{"compound": "intermetallic FeIr2Pd", "space_group": "R3m", "method": "r2SCAN", "formation enthalpy [eV atom⁻¹]": -0.01}
{"compound": "K3Sc2NpTe6 (potassium scandium neptunium telluride)", "space_group": "C2/m", "method": "r2SCAN+rVV10", "formation enthalpy [eV atom⁻¹]": -1.46}
{"compound": "Rb2Y2NpO6", "space_group": "C2/m", "method": "r2SCAN", "formation enthalpy [eV atom⁻¹]": -3.13}
{"compound": "Tb5Si3B", "space_group": "P63/mcm", "method": "r2SCAN", "formation enthalpy [eV atom⁻¹]": -0.61}